First-principles data

HSE06+D3 predicts that ScSbTe3 [Pnma] has a calculated direct band gap of 1.13 eV, a density of 6.08 g/cm3 and an E_hull (compound itself excluded from the hull) of 29 meV/atom.
DD-RSH-CAM with spin-orbit coupling gives monoclinic NaLa2TaO6 [P2_1/c, No. 14] a calculated VBM–CBM gap of 6.97 eV.